Simulation summary

crystal  symmetry  theory  result
Ca2FeMoO6  C2/m, monoclinic  r²SCAN+U  mh* along b 1.4 m_0
Mo4O11  P1, triclinic  r²SCAN+U  effective hole mass mh parallel to [110] 0.52 m_0; hole effective mass at 17° from [1−10] 7.5 m_0; effective hole mass along a direction tilted 10° from the normal to the a–b plane 27 m_0
CaHfCl6  P-31c  r²SCAN+rVV10  hole eff. mass (ab plane) 4.4 m_0; hole effective mass along c 0.93 m_0
C16H15NO5  P2_1, monoclinic  r²SCAN+rVV10  effective hole mass parallel to a 2.7 m_0; mh* along b 19 m_0